Pb3CdSeTe3 [Amm2, No. 38] by GFN1-xTB (tight binding) => bulk modulus B 74 GPa
Mo2Ag2Cu [I4mm] by EAM (force field) (remark: doubtful: it relaxed to a cell whose proportions differ from the given one's by over 8%) => bulk modulus B 122 GPa